First-principles data

[optB88-vdW//r2SCAN+rVV10] a-TiO2 (4.1 OH/nm²), reaction O-H* + HfCl4 → O-HfCl3* + HCl at a full inhibitor layer of trimethoxy(propyl)silane (bound by Si(nPr)(OMe)3 + H* → SiC5H13O2* + CH4O; 2.0 per nm²), 1.46 nm² surface unit cell (remark: not checked against measurements; one patch of a glass that a learned potential made): reaction energy (from the separated reactants to the separated products) = -1.04 eV
[ωB97M-V//ωB97X-D3(BJ)] gaseous ReO(OH), name: hydroxooxorhenium: ground-state spin multiplicity = 3
[r2SCAN ΔSCF on r2SCAN+rVV10 geometries] uncovered (0001) face of cobalt, C atom (bonded to O and Mo, and to 2 Co of the surface) of intact adsorbed Mo(CO)6, at a coverage of 1.19/nm² (remark: its lab check passed, but had no case like this; at best metastable, as a reacted form is lower): core-level C 1s binding energy (from the Fermi level, calibrated to one measured line) = 285.64 eV
[HSE06 hybrid DFT] Nb-doped Janus 2H-WSSe monolayer, Nb on the W sublattice, free-standing (remark: such sites, shapes and spins missed their lab check): distance from the Nb atom to its nearest neighbour, S (charge +1) = 2.44 Å, Bader charge of the Nb atom (charge +1) = 1.62 e, net spin moment (charge 0) = 1 μB, distance from the Nb atom to its nearest neighbour, S (charge 0) = 2.42 Å, Bader charge of the Nb atom (charge 0) = 1.61 e, net spin moment (charge -1) = 0.0 μB
[r2SCAN+rVV10] SiO2 in the amorphous state, reaction Si-O + H2 → Si-H + H-O of one molecule with one Si-O bond, for one 1.62 Å Si–O bond chosen for its low-energy transition state, attacked Si coordinated by 4 O, leaving O by 2 Si, Si–O–Si angle 132° (remark: barely checked against measurements; a learned potential made the glass; probably about 0.2 eV too low, to judge by coupled cluster on molecules): transition-state energy (relative to the free gas and the empty glass) = 2.05 eV, activation barrier (from the molecule's lowest state beside the bond) = 2.16 eV
[rev-vdW-DF2] NH2NH adsorbed on Br-precovered Mo(110) with 3.6 Br atoms per nm², 1.12 nm² surface supercell: net Bader charge on the adsorbate = -0.48 e, work function change on adsorption = -0.51 eV, highest harmonic wavenumber of the adsorbate = 3336 cm-1
[LAK on r2SCAN geometries] a-InGaZnO4 (cooling rate 3 K/ps), O atom (bonded to 1 In, 1 Ga and 1 Zn; 2.74 Å from the defect) at interstitial H (charge +1; as a hydroxyl; nearest metals In at 2.6 Å, Zn at 2.6 Å, In at 2.6 Å, Ga at 2.7 Å and Zn at 2.9 Å) (remark: such values missed their lab check; a learned potential made the glass; includes a lasting rearrangement of the glass): quadrupole coupling C_Q of ¹⁷O = 4.67 MHz
[r2SCAN with HSE06 band edges] diamond-cubic Ge in Fd-3m, Si on Ge's site (remark: this method missed its lab check): only stable charge = 0.00 e
[PBEsol on r2SCAN geometries] (010)-oriented monoclinic ZrO2 between two (001)-oriented TiN electrodes with O added at an areal density of 5.5 nm⁻², model's 36 Ti atoms bonded to six N in the electrode in a stack (remark: atoms' shifts narrowly missed their lab check; one small model of the interface): mean initial-state Ti 2p binding-energy shift (relative to the mean line inside the electrode) = 0.10 eV, lowest initial-state Ti 2p binding-energy shift (relative to the mean line inside the electrode) = -0.05 eV, highest initial-state Ti 2p binding-energy shift (relative to the mean line inside the electrode) = 0.24 eV
[r2SCAN meta-GGA] amorphous In-Zn oxide (In:Zn = 1:1), O atom (bonded to 2 In and 2 Zn; 3.37 Å from the defect) at an O vacancy (charge 0; the missing O was bonded to 2 In and 1 Zn; nearest metals In at 1.7 Å, Zn at 1.7 Å, In at 1.8 Å, Zn at 3.4 Å and Zn at 3.5 Å) (remark: such values missed their lab check; a learned potential made the glass): quadrupole coupling C_Q of ¹⁷O = 1.74 MHz, field-gradient asymmetry η = 0.63
[HSE06 + Boltzmann transport with a constant mean free path] zeta′-Au5Sn, r2SCAN lattice parameters and atomic positions (remark: the same calculation in r2SCAN missed its lab check; the mean Hall coefficient's sign depends on the scattering that is assumed): ordinary weak-field Hall coefficient at 295 K (negative if electron-like) (field along a) = 0.670 ×10⁻¹⁰ m³/C, ordinary weak-field Hall coefficient at 295 K (negative if electron-like) (field along c) = 0.082 ×10⁻¹⁰ m³/C, ordinary weak-field Hall coefficient at 295 K (negative if electron-like) (averaged over directions) = 0.474 ×10⁻¹⁰ m³/C
[B2GP-PLYP-D3(BJ)//ωB97X-D3(BJ)] dissociative electron capture by gaseous GeHI2 to give GeI2⁻ and atomic hydrogen (remark: not checked against measurements): thermochemical threshold energy at 0 K = -0.41 eV
[r2SCAN ΔSCF] amorphous In-Ga-Zn-O (In:Ga:Zn = 1:1:4), O atom (neighbours Zn at 1.89 Å (which has 3 O), Zn at 2.05 Å (5 O), Zn at 2.06 Å (4 O), Zn at 2.15 Å (4 O); 2.86 Å from the defect) at an O vacancy (charge 0; the missing O was bonded to 4 Zn; nearest metals Zn at 1.7 Å, Zn at 1.8 Å, Zn at 2.0 Å, Zn at 2.1 Å and Zn at 2.8 Å) (remark: not checked against measurements; a learned potential made the glass): core-level O 1s binding-energy shift (relative to its element's mean in the defect-free film) = 0.14 eV
[ωB97M-V//ωB97X-D3(BJ)] gas-phase dissociative ionization e⁻ + AlMe2(nBu) → AlMe2⁺ + nBu + 2 e⁻ (remark: not checked against measurements): thermochemical threshold energy at 0 K = 9.46 eV
[HSE06 ΔSCF on r2SCAN+rVV10 geometries] β-Si3N4(0001) termination carrying 6.0 NH2 + 6.0 NH per nm², N atom (in C6H18HfN3; bonded to 2 C and Hf; one of 2 alike) of the adsorbed product of the step N-Hf(NEtMe)3* + NH3 → N-Hf(NH2)(NEtMe)2* + HNEtMe (earlier: Hf(NEtMe)4 binds at N-H and loses NEtMe as HNEtMe), at a coverage of 0.67/nm² (remark: its lab check passed, but had no case like this; the product may have lower forms): core-level N 1s binding energy (from the vacuum level of the adsorbate-free surface, calibrated to one measured line) = 401.11 eV, core-level N 1s binding-energy shift (relative to the substrate's own line) = 0.68 eV
[PBE0-D3(BJ)//ωB97X-D3(BJ)] NbCl5⁻ + CO channel of dissociative attachment to NbCl5(CO) in the gas phase (remark: not checked against measurements): thermochemical threshold energy at 0 K = -2.77 eV
[r2SCAN meta-GGA] polar orthorhombic (Pca21) HfO2 with Al on 6.25% of the cation sites and Ta on 6.25% of the cation sites, unstressed, one Hf28Al2Ta2O64 SQS, +P to −P along the lowest unconstrained path located, 32 f.u. switched (remark: not checked against measurements): switching barrier = 33.8 meV per formula unit
[r2SCAN+rVV10] pristine monoclinic HfO2(001), surface O atom (bonded to 3 Hf; 2.5 Å below the adsorbate-free surface's top heavy atom) beside reacted H2O (split into OH (on Hf) and H (on O)), at a coverage of 0.95/nm² (remark: the surface is metastable, as it has a lower form; other products may be lower): shortest bond length O-Hf = 2.08 Å, longest bond length O-Hf = 2.32 Å
[r2SCAN-D4/SMD//B3LYP-D4] the aqueous oxidation of the Si-Si bond of Si(OH)F2-SiH3 (a cluster model of silicon) by HO2⁻, 3 further explicit waters, etchant at 1 mol/L, multistep oxidation (remark: this method missed its lab check): Gibbs energy barrier at 25 °C (largest rise from the reactants or any minimum reached first) = 27.1 kJ/mol, log10 of the Eyring rate per bond in s⁻¹ (25 °C, 1 mol/L of etchant) = 8.0
[TASK on r2SCAN+rVV10 geometries] a shorted capacitor of tetragonal (P4mm) BaTiO3 (001) between Ir-ended IrAl(001) electrodes, 16 cation planes thick, ending in TiO2 below and BaO above, CsCl-type IrAl strained to fit the film, abrupt single-domain model, polarized away from the top interface (remark: the same calculation in HSE06 missed its lab check; the electrode is strained by up to 6.2%; carriers spilled into the film in r2SCAN+rVV10, so barriers and fields reflect a pinned band edge, not the interface): electron barrier (interface that the polarization points away from) = -0.19 eV, electron barrier (interface that the polarization points toward) = -0.09 eV, hole barrier (interface that the polarization points away from) = 2.82 eV, hole barrier (interface that the polarization points toward) = 2.71 eV
[r2SCAN+rVV10//rev-vdW-DF2] SiBr2I on Si-terminated C54-TiSi2(111) (remark: the same calculation in rev-vdW-DF2 missed its lab check): formation energy (against HBr(g), SiH4(g), HI(g) and H2(g)) = -3.39 eV
[ωB97M-V/SMD//B3LYP-D4 with 12 explicit outer waters] [Mn(C2H4O7P2)(H2O)4]²⁻ dissolved in water, octahedral, sextet, ligand bound by 2 phosphoryl O, protonated at alcohol O; ligand, in any protonation state: 1-hydroxyethane-1,1-diphosphonate: total intrinsic atomic orbital charge on the outer waters = -0.61 e
[r2SCAN+rVV10] an adatom of Li on free-standing monolayer 2H-WS2 (remark: a shallow level, mostly set by the cell's size; depends on the cell's size; such values missed their lab check): transition level above valence band (+1/0) = 1.55 eV, transition level below conduction band (+1/0) = 0.42 eV, transition level relative to the vacuum level (+1/0) = -4.40 eV
[a collision-limit estimate on PBE0-D3(BJ)] the gas-phase reaction Al(iPr-fmd)3 → Al(iPr-fmd)2 + iPr-fmd, iPr-fmd: N,N'-diisopropylformamidinato (remark: not checked against measurements): log10 of an upper bound on the high-pressure rate constant in s⁻¹ (200 °C) = -27.0, log10 of an upper bound on the high-pressure rate constant in s⁻¹ (300 °C) = -18.3, log10 of an upper bound on the high-pressure rate constant in s⁻¹ (400 °C) = -12.2
[ωB97X-D3(BJ)] gaseous [(CuF)2]⁺, doublet, cation of: copper monofluoride dimer: least positive Hirshfeld charge on one Cu atom = 0.73 e, most positive Hirshfeld charge on one Cu atom = 0.96 e, least positive Hirshfeld charge on one F atom = -0.36 e, most positive Hirshfeld charge on one F atom = -0.34 e, lowest Hirshfeld spin population on one Cu atom = 0.00, highest Hirshfeld spin population on one Cu atom = 0.84
[r2SCAN meta-GGA] ZnTe in F-43m, coherent twin boundary on (111), a rotation twin, under 3% tensile strain along the plane's normal, counting the work against that constant stress, repeated every 36 Å (remark: not checked against measurements; a shift away from the gap comes only from the repetition): computed band gap narrowing = 0.000 eV, valence band edge relative to the perfect crystal's = 0.004 eV, conduction band edge relative to the perfect crystal's = 0.004 eV
[r2SCAN meta-GGA] Ru substituting for Al at the Σ5 (310)[001] symmetric tilt grain boundary in RuAl with the CsCl structure, antisite atoms at a planar density of 1 per 0.84 nm² (remark: not checked against measurements): segregation energy from a substitutional site in bulk RuAl (negative if bound) (most stable site) = -0.43 eV
[r2SCAN+rVV10] t-phase (P42/nmc) ZrO2 with La and Gd dopants on 3.12% and 3.12% of the cation sites and compensating vacancies on 1.56% of the O sublattice, stress-free, Zr30LaGdO63 SQS supercell, one configuration: effective coordination number of O = 3.3, mean bond length of O = 2.161 Å
[transition-state theory on rev-vdW-DF2//r2SCAN+rVV10 (no better than guessing on published processes)] bare Cu(111) against SiOCH (modelled by methylated amorphous SiO2 with 2.8 Si-CH3 and 1.4 OH per nm²), initial uptake of bis(ethylcyclopentadienyl)ruthenium after the inhibitor pivalic acid (100 Pa; a full layer wherever it stays), precursor partial pressure 10 Pa (remark: this method missed its lab check on sticking probabilities; first steps on ideal surfaces, not a film's selectivity; one patch of a glass that a learned potential made; the limits are for a further step that takes 1 s or no time; the slab may have a lower form; this approach missed its lab check on selectivity; uptake on Cu(111) is rough; uptake on SiOCH may be too high): lower limit of log10 of the uptake rate on Cu(111) over that on SiOCH (150 °C) = -7.0, upper limit of log10 of the uptake rate on Cu(111) over that on SiOCH (150 °C) = -4.1
[DD-RSH-CAM] beta-Ga2O3 in C2/m, substitutional iridium impurity at the gallium site, at the 4i position with 6 O nearest neighbours at 2.00 Å on average (remark: spin-orbit coupling matters here, and is left out; less sure for a partly filled d or f shell; the carriers may be the host's own; a charge may not be stable; the host's gap may be too wide): transition level above valence band (+3/+2) = 1.38 eV, transition level below conduction band (+3/+2) = 4.36 eV
[r2SCAN meta-GGA] amorphous In-Ga-Zn-O (In:Ga:Zn = 2:2:1), Zn atom (bonded to 6 O; to 5 O without the defect; 2.59 Å from the defect) at interstitial H (charge +1; as a hydroxyl; nearest metals Zn at 2.4 Å, Zn at 2.6 Å, In at 2.7 Å, In at 2.7 Å and In at 2.8 Å) (remark: not checked against measurements; a learned potential made the glass; without the cell's charged background, about 0.2 eV higher per unit of positive charge; with the core hole its sign may differ): initial-state Zn 1s binding-energy shift (relative to its element's mean in the defect-free film) = 0.25 eV, initial-state Zn 1s binding-energy shift (relative to the same atom without the defect) = 0.23 eV
[ωB97X-D3(BJ)] gaseous CF2ClCF2Cl, name: 1,2-dichlorotetrafluoroethane: Hirshfeld charge on each Cl atom = 0.00 e, Hirshfeld charge on each C atom = 0.12 e, Hirshfeld charge on each F atom = -0.06 e